Calculated properties

With PET-OMAD-S (machine-learned potential), we obtain for the aluminum indium phosphide Al3InP4 (space group P-43m, #215) (+1% uniaxial deformation along [001], cell otherwise fixed) a strain energy of 0.771 meV per atom and a uniaxial tensile stress (negative in compression) of 1.123 GPa.